Computed values

1. gas-phase reaction MoH2Cp2 + cyclo[CH2SiH2CH2SiH2] → MoH(CH2SiH2CH2SiH3)Cp2, second reactant: a molecular model of a carbosilane ring of two Si; surface modeled: a low-k organosilicate: ωB97X-D3(BJ) Mo-H distance (broken bond, in the product) 7.14 Å, Mo-H Mayer bond order (broken bond, in the product) 0.00, Mo-C distance (new bond in the product) 2.25 Å, Mo-C Mayer bond order (new bond in the product) 0.87, Si-H distance (new bond in the product) 1.49 Å, Si-H Mayer bond order (new bond in the product) 0.95